DFT results

MACE-MPA-0+D3(BJ) (machine-learned potential) predicts that a neutral missing In atom in BaAgInP<sub>2</sub> [C2/m] (30-atom cell, from the pure elements) has a formation energy of 1.55 eV.

r²SCAN predicts that a neutral Cd-on-Zn antisite defect (site 2 of 2) in MgCdZnSe<sub>3</sub> [P3m1] (48-atom cell, from the pure elements) has a formation energy of 0.06 eV.

GGA-PBEsol predicts that a neutral interstitial N atom in Nb<sub>3</sub>WAl<sub>2</sub>C<sub>2</sub> [P3m1] (32-atom cell, from the pure elements) has a formation energy of -1.33 eV.

rev-vdW-DF2 predicts that a neutral Nb interstitial in Hf3NbS8 [P-3m1] (36-atom cell, from the pure elements) (remark: doubtful: it includes the strain energy of another functional's geometry) has a formation energy of -1.37 eV.